First-principles data

compound; case; method; remark; q for all EF within the Ge band gap [e]
threefold-coordinated Ge defect (bonded to three Ge) to which H is added, near the interface of Al₂O₃ on (001)-oriented Ge; 0.3 Å into the Ge from interface 1, the upper (001) face of Ge against Al2O3; HSE; "one site in one model; shallow levels aren't counted; a lower structure may be missing"; 0.00
Ge dangling bond (backed by two O and one Ge) with added H near the interface of GeO2 on Ge(001) (model 2); 1.2 Å into the amorphous GeO2 from interface 1; HSE; "one site in one model; shallow levels aren't counted; a lower structure may be missing"; 0.00
Si dangling bond (backed by two O and one Ge) with added OH near the interface of SiO2 on Ge(001); 1.1 Å into the amorphous SiO2 from interface 2; HSE; "one site in one model; shallow levels aren't counted; a lower structure may be missing"; 0.00